DFT results

Within DFT-r2SCAN, Ca$_2$PdH$_4$ (I4/mmm) is found to have a phonon-limited resistivity at 300 K of 16 μΩ cm.
ThSb$_2$ (thorium diantimonide) (P4/nmm) was studied in DFT-PBEsol, where its phonon-limited resistivity at 300 K equals 19 μΩ cm.
Within DFT-PBEsol, ThAuSi (P$\bar{6}$m2) is found to have a phonon-limited resistivity at 300 K of 92 μΩ cm.
Within DFT-r2SCAN, TaMoAs2 (P-6m2) is found to have a phonon-limited resistivity at 300 K of 23 μΩ cm.
Within DFT-r2SCAN, Sc2RuAg3 (P4/mmm) is found to have a phonon-limited resistivity at 300 K of 11 μΩ cm.
SrAg$_2$ (Imma) was studied in DFT-PBEsol, where its phonon-limited resistivity at 300 K equals 9 μΩ cm.
Within DFT-r2SCAN, Ca$_2$N (dicalcium nitride) (R$\bar{3}$m) is found to have a phonon-limited resistivity at 300 K of 10 μΩ cm.
Within DFT-PBEsol, LuYSb2 (R-3m) is found to have a phonon-limited resistivity at 300 K of 17 μΩ cm.